Calculated properties

compound & case & method & remark & result \\
\hline
breakdown of MoO(OH)I$_{2}$ already adsorbed on molybdenum (110) into MoOI$_{2}$* and OH* & - & rev-vdW-DF2 & this method missed its lab check; further bonds break past the saddle & activation energy (E$_{a}$) relative to the adsorbed reactant state 0.44 eV \\
first intermediate in the aqueous cleavage of the Ge-O bond of Ge(OH)2F-OSiH3 (a cluster model of SiGe's oxide) by water & 3 further explicit waters, in pure water, associative path; at this point: adduct & B3LYP-D4/C-PCM & - & Ge–O_LG distance (LG: leaving group) 1.783 Å \\